Calculated properties

## aqueous cleavage of the Si-Si bond of SiH(OSiH3)2-SiH3 (a cluster model of silicon's native oxide) by OH⁻ with N(CH3)4⁺, with 3 extra water molecules treated explicitly, 1 mol L⁻¹ preassembled etchant, via an associative pathway
LC-ωPBE-D3(BJ)/SMD//B3LYP-D4 results
remark: this method missed its lab check
ΔG‡(25 °C, largest rise from reactants or any earlier minimum): 31.4 kJ mol⁻¹
log10 of the per-bond transition state theory rate in s⁻¹ at 25 °C with 1 M preformed etchant complex: 7.3

## the aqueous cleavage of the Ge-Si bond of Ge(SiH3)2(OH)-SiH3 (a cluster model of SiGe) by acid hydrolysis with H3O⁺, 3 further explicit waters, etchant at 1 mol/L, direct path with no adduct
PBE0-D3(BJ)/SMD//B3LYP-D4 results
remark: this method missed its lab check; probably too high, as the hydronium must stay beside the bond; ωB97M-V's barriers for Ge and SiGe are far above those from measured etch rates
ΔG‡(25 °C, largest rise from reactants or any earlier minimum): 176.8 kJ mol⁻¹
log10 of the per-bond transition state theory rate in s⁻¹ at 25 °C in 1 M etchant: -18.2

## the aqueous oxidation of the Si-Ge bond of SiF3-Ge(SiH3)3 (a cluster model of SiGe) by H2O2, 3 further explicit waters, etchant at 1 mol/L, multistep oxidation
r²SCAN-D4/SMD//B3LYP-D4 results
remark: this method missed its lab check; ωB97M-V's barriers for Ge and SiGe are far above those from measured etch rates
ΔG‡(25 °C, largest rise from reactants or any earlier minimum): 28.1 kJ mol⁻¹
log10 of the per-bond transition state theory rate in s⁻¹ at 25 °C in 1 M etchant: 7.9

## reaction of SiH(SiH3)F-SiH3 with H2O2/NH3 in water (Si-Si bond oxidation, silicon cluster model), 3 more explicit waters, c(etchant) = 1 mol/L, etchant preassembled, oxidation in multiple steps
ωB97M-V/C-PCM//B3LYP-D4 results
remark: this method missed its lab check
ΔG‡(25 °C, largest rise from reactants or any earlier minimum): 41.7 kJ mol⁻¹
log10 of the per-bond transition state theory rate in s⁻¹ at 25 °C with 1 M preformed etchant complex: 5.5

## cleavage of the Si–Si bond in the Si cluster model Si(SiH3)(OH)2-SiH3 by HF in water, explicit solvation by 4 further H2O, 1 mol dm⁻³ etchant, by an associative mechanism
DLPNO-CCSD(T)/CBS//B3LYP-D4 plus ωB97M-V/SMD solvation results
remark: this method missed its lab check
ΔG‡(25 °C, largest rise from reactants or any earlier minimum): 80.8 kJ mol⁻¹
log10 of the per-bond transition state theory rate in s⁻¹ at 25 °C in 1 M etchant: -1.4

## aqueous oxalic acid attack breaking the Ga-N bond of Ga(OH)2(H2O)-NHGa(OH)2(H2O) (GaN cluster model), extra explicit waters: 3, etchant: 1 M, path: new group binds to the metal first
r²SCAN-D4/SMD//B3LYP-D4 results
remark: this method missed its lab check; rough, as its top isn't a saddle; the metal has fewer neighbors than in many solids, so may react far more easily than its film; the metal may hold too few waters; ωB97M-V's barriers on metals are below measured ones; forms with a further bridge, which can be much lower, were left out
ΔG‡(25 °C, largest rise from reactants or any earlier minimum): 77.5 kJ mol⁻¹
log10 of the per-bond transition state theory rate in s⁻¹ at 25 °C in 1 M etchant: -0.8

## Si-O hydrolysis in SiF3-OSi(NH2)3 (SiON cluster model, aqueous, H3PO4-assisted), explicit solvation by 3 further H2O, 1 mol dm⁻³ etchant, by an associative mechanism
ωB97M-V/SMD//B3LYP-D4 results
remark: this method missed its lab check; another of the molecules may react from a side branch more easily
Gibbs free energy barrier at 25 °C (largest rise from the reactants or any preceding minimum, including off-path minima): 41.0 kJ mol⁻¹
log10 of the per-bond transition state theory rate in s⁻¹ at 25 °C in 1 M etchant: 5.6

## aqueous Si–N hydrolysis (cluster: SiF3-N(CH3)SiH3, model for: SiCN, reagent: H2O, assisting species: H3PO4), explicit solvation by 3 further H2O, 1 mol dm⁻³ etchant, associative mechanism as an alternative to the lowest route found
PBE0-D3(BJ)/SMD//B3LYP-D4 results
remark: this method missed its lab check; rough, as a constrained structure stands in for a saddle; ωB97M-V's Si-N barriers are far below those from measured etch rates
ΔG‡(25 °C, largest rise from reactants or any earlier minimum): 48.9 kJ mol⁻¹